First-principles data

OFR2 gives AlCo2Cu (Fmmm, no. 69) a density of states within about 0.4 eV of the Fermi level of 0.894 states/eV per atom, a spin polarisation near the Fermi level of -63.83 % and a largest spin moment on one atom of 1.261 μB.